Within DD-RSH-CAM, interstitial Ag in ferroelectric LiNbO3 (space group R3c) (remark: the guest may have taken a host atom's site) is found to have an Ag–O nearest-neighbour bond length for charge +3 of 2.13 Å, an Ag–O nearest-neighbour bond length for charge +2 of 2.11 Å, an Ag–O nearest-neighbour bond length for charge +1 of 2.22 Å, an Ag–O nearest-neighbour bond length for charge 0 of 2.22 Å and an Ag–O nearest-neighbour bond length for charge -1 of 2.22 Å.
Ag on Ce's site in ceria (CeO2) (space group Fm-3m) was studied in r2SCAN, where its Ag–O nearest-neighbour bond length for charge +4 equals 1.95 Å, its distance of the Ag atom from the lattice site, charge +4 equals 0.88 Å, its Ag–O nearest-neighbour bond length for charge -1 equals 1.98 Å and its distance of the Ag atom from the lattice site, charge -1 equals 1.03 Å.
Within DD-RSH-CAM, an Ag-on-Zr substitution in HfZrO4 (HZO) (space group P21) (ordered phase of the alloy) is found to have an Ag–O nearest-neighbour bond length for charge -3 of 2.21 Å and a distance of the Ag atom from the lattice site, charge -3 of 0.10 Å.
Within DD-RSH-CAM, interstitial Ag in Dy2O3 (space group Ia-3) is found to have an Ag–O nearest-neighbour bond length for charge +3 of 2.20 Å, an Ag–O nearest-neighbour bond length for charge +2 of 2.19 Å and an Ag–O nearest-neighbour bond length for charge +1 of 2.35 Å.